Cd4ZnHgS6 (Cm, no. 8)
functional: r2SCAN
average distance d_avg from Hg to the 4 nearest atoms: 2.562 Å
average distance d_avg from Zn to the 4 nearest atoms: 2.356 Å

Cs2SrMgBi2 (P-4m2, no. 115), silver dopant on a magnesium site (Ag_Mg), 1-in-4 replacement
functional: HSE06
calculated largest energy gap near the Fermi level: 0.656 eV
calculated electronic gap between occupied and empty levels: 0.000 eV
net spin magnetisation per cell: 1 Bohr magnetons
largest atomic spin magnetic moment: 0.129 Bohr magnetons

(100) PdTe5 surface (P2/m, no. 10), film thickness 10.2 Å
functional: r2SCAN
work function Φ: 4.85 eV

Sc3Pd12Sb (P4/mmm), neutral Sb-on-Pd antisite (site 2 of 5), 32-atom cell
functional: r2SCAN
electronic density of states near the Fermi level (within about 0.4 eV): 0.465 states/eV per atom

Mo2Rh2Pt5 (C2/m, no. 12)
functional: LDA
electronic density of states near the Fermi level (within about 0.2 eV): 0.882 states/eV per atom

La3IrPt2 (C2/m, no. 12), zinc dopant on a platinum site (Zn_Pt) (site 1 of 2), 1-in-12 replacement
functional: r2SCAN
unit-cell parameter a: 13.88 Å
lattice constant b: 4.609 Å
length of lattice vector c: 9.851 Å
mean dopant–neighbour distance over the 8 closest atoms: 3.027 Å
relative change in volume per atom: 0.550 %

Ba2RaAl3Si3H3 (R3)
functional: HSE06
median photon energy hν for optical transitions: 3.567 eV
energy relative to the composition-weighted average of RaAlSiH and BaAlSiH in their P3m1 forms: 1.930 meV atom⁻¹

Cs2GeCl5Br (I4mm, no. 107)
functional: PBEsol
lowest zone-center optical phonon frequency (negative if imaginary): 45.77 cm-1

YIr4Ga6 (I-42m, no. 121)
functional: PET-OMAD-S (machine-learned potential)
Hill shear modulus: 62.84 GPa
Young's modulus (Voigt–Reuss–Hill average): 165.5 GPa
stiffness matrix element C11: 244.7 GPa
stiffness matrix element C12: 91.02 GPa
stiffness matrix element C13: 113.4 GPa
stiffness matrix element C33: 229.8 GPa

Hf5ZrAlAs2 (Amm2)
functional: r2SCAN
ρ: 10.91 g/cc
mean nearest-neighbour distance: 2.771 Å
unit-cell parameter a: 3.848 Å
lattice constant b: 12.62 Å
length of lattice vector c: 7.274 Å
average distance d_avg from Zr to the 11 nearest atoms: 3.023 Å

Cu2Cr3SbS8 (R-3m, no. 166)
functional: r2SCAN
unit-cell parameter a: 7.041 Å
length of lattice vector c: 17.60 Å

SnGe4SiN8 (F-43m, no. 216), neutral interstitial oxygen atom (O_i), relative to the pure elements, supercell of 28 atoms
functional: HSE06
remark: doubtful: it includes the strain energy of another functional's geometry
defect formation energy: 0.61 eV

(100) Ni2GaGe2 surface (Pmmn, no. 59), film thickness 8.0 Å
functional: SG4
work function Φ: 4.54 eV

Ti5VC3 (Cmmm, no. 65), neutral titanium-site vacancy (v_Ti) (site 3 of 4), periodic cell with 36 atoms
functional: PBEsol
electronic density of states near the Fermi level (within about 0.4 eV): 0.718 states/eV per atom

FrK2Au3Bi2 (R-3m)
functional: PBEsol
effective mass of electrons: 0.15 mₑ

(100) Rb3NiO2 surface (P4_2/mnm, no. 136), film thickness 6.2 Å
functional: r2SCAN
remark: doubtful
spin polarization near EF: -39.18 %

CdHgSeTe (Cm)
functional: HSE06
formation enthalpy: -0.47 eV per atom

Mn7CrCo4Ge4 (P-43m, no. 215)
functional: LDA (VWN)
remark: doubtful
magnetic moment: 0.69 μB per atom

LuSc2CuO6 (P-1, no. 2)
functional: MACE-MPA-0+D3(BJ) (machine-learned potential)
bulk modulus K: 170 GPa

CaMgF4, (001) film, about 8 Å thick (on the ordered crystal's own axes), with Br for the outermost F
functional: HSEsol
E_vac − E_CBM: 2.14 eV

zircon-type yttrium vanadate, gold dopant on an yttrium site (Au_Y), 1-in-6 replacement
functional: DD-RSH-CAM
calculated electronic gap between occupied and empty levels: 3.195 eV

Ti2Ir2Co2ZnIn (P-4m2), Sn substituting for In, 1 in 4
functional: LDA
remark: doubtful: it includes the strain energy of another functional's geometry
ΔE_sub: -0.19 eV

(100) TiNi8 surface (I4/mmm, no. 139), film thickness 7.4 Å
functional: HSE06
work function Φ: 4.31 eV

(110) MgPb4S4Se surface (C2/m, no. 12), film thickness 11.6 Å
functional: HSE06
E_vac − E_CBM: 3.11 eV